DFT results

DD-PBE0 on HSE06 geometries predicts that P on Si's site next to Ti on Hf's site in HfSiO4 in I41/amd (charge -2, spin 1/2, about C1 symmetry, nucleus: Ti with 7 O at 2.05 to 2.55 Å, part of the defect and with the most spin) (remark: not checked against measurements) has a CQ(⁴⁷Ti) of -42.5 MHz.

HSE gives the Ti–F complex (Ti_Mg–F_O) in magnesium oxide (charge 0, spin 3/2, about Cs symmetry, nucleus: Ti with 5 O at 2.22 to 2.23 Å and 1 F at 2.28 Å, part of the defect and with the most spin) (remark: not checked against measurements) a CQ(⁴⁷Ti) of 32.6 MHz and a ηQ of 0.46.

DD-PBE0 on HSE06 geometries predicts that Co at the Ti position (Co_Ti) in rutile titanium dioxide (charge +2, spin 3/2, about Cs symmetry, nucleus: Ti with 6 O at 1.82 to 2.17 Å, 2.17 Å from the atom with the most spin) (remark: not checked against measurements; a lower, rearranged state exists) has a CQ(⁴⁷Ti) of 22.2 MHz.

PBEsol on HSE06 geometries gives the Ti–O complex (Ti_Al–O_N) in aluminum nitride (charge 0, spin 1, about Cs symmetry, nucleus: Ti with 3 N at 2.06 to 2.14 Å and 1 O at 2.16 Å, part of the defect and with the most spin) (remark: not checked against measurements) a CQ(⁴⁷Ti) of -9.97 MHz.

DD-PBE0 on HSE06 geometries predicts that O on C's site next to Ti on Si's site in 4H-SiC in P63mc (4H polytype, charge -1, spin 1/2, on the hexagonal site of C and the quasi-cubic site of Si, about Cs symmetry, nucleus: Ti with 1 O at 2.04 Å, 3 C at 2.07 to 2.30 Å and 1 Si at 2.61 Å, part of the defect and with the most spin) (remark: not checked against measurements) has a CQ(⁴⁷Ti) of -24.2 MHz.